Simulation summary

* chalcopyrite magnesium silicon arsenide (space group I-42d): SCAN strong-absorption edge at α = 10 × 10⁴ cm⁻¹ 2.621 eV, reflectance at 589 nm 31.27 %, real refractive index (589 nm) 3.537, optical extinction coefficient at a wavelength of 589 nm 0.010, real refractive index (193 nm) 1.611, optical extinction coefficient at a wavelength of 193 nm 2.449